We ran PBE+U on Zr2V6PbO18 [P-1, No. 2] and found that its largest spin moment on one atom is 1.060 μB.
We ran LDA on a sheet of MnMgSSe (remark: not the ground state) and found that its largest spin moment on one atom is 4.673 μB.
When LaMn2Os2B4 [P4_2, No. 77] is calculated with PBE, the largest spin moment on one atom is 1.290 μB.
We ran r²SCAN on CsNa2Ni2F7 [I4/mmm, No. 139] and found that its largest spin moment on one atom is 1.730 μB.